Calculated properties

Formula & Space group & Case & Method & Remark & Critical defect density n$_c$ for a 10% loss of lattice thermal conductivity (LTC) at room temperature [cm⁻³] & Critical defect density n$_c$ for a 50% loss of lattice thermal conductivity (LTC) at room temperature [cm⁻³] \\
\hline
4H-CSi & P6$_3$mc & lithium interstitial defect, 4H, q = +1, without phonon-carrier scattering, isotropic average & PBEsol (partly with r2SCAN force constants) + T-matrix and Boltzmann transport & the same calculation in r2SCAN missed its lab check on dopants that give free carriers; the defect's scattering is probably a little low & 4.1e+19 & 8e+20 \\
rhombohedral GaInO$_4$Zn & R3m & vacant O lattice site, defects of charge +2 on oxygen sites surrounded by 1 Zn and 3 In, ordered structural model, phonon scattering by carriers ignored, mean over crystal directions & r2SCAN + T-matrix and Boltzmann transport & this method missed its lab check on dopants that give free carriers; the defect's scattering is probably a little low; the real, disordered material conducts heat much less well; a lower structure may have been missed; this charge state may not be the stable one & 4e+19 & 7.7e+20 \\
AlN & - & phosphorus interstitial defect, -1 charge state, excluding phonon scattering by free carriers, isotropic average & HSE06 (partly with r2SCAN force constants) + T-matrix and Boltzmann transport & the same calculation in r2SCAN missed its lab check on dopants that give free carriers; the defect's scattering is probably a little low & 1.5e+18 & 2.5e+19 \\
cubic diamond (C) & - & aluminum interstitial defect, q = -1, no scattering by free electrons or holes & PBEsol (partly with r2SCAN force constants) + T-matrix and Boltzmann transport & the same calculation in r2SCAN missed its lab check on dopants that give free carriers; from a small supercell, whose images affect the defect strongly & 1.1e+18 & 1.4e+19 \\